| formula | space group | system | method | remark | result |
|---|---|---|---|---|---|
| BaAg2BiAs | P4/nmm | Rb substituting for Ba, 1 in 8 | PBEsol | - | density of states N(E) averaged over approximately EF ± 0.4 eV 0.293 states/eV per atom |
| Ti2WRu | P4/mmm | (110) surface, 10.9 Å film | optB88-vdW | - | calculated electronic band gap 0.00 eV |
| InGa5Te3Se3 | Cm | - | rVV10 | without LO-TO splitting | highest Γ-point phonon frequency 268 cm⁻¹ |
| BaPdInSn2 | - | (100) film, about 10 Å thick (on the ordered crystal's own axes), with Cd for the outermost In | HSE06 | doubtful | density of states N(E) averaged over approximately EF ± 0.2 eV 0.290 states/eV per atom |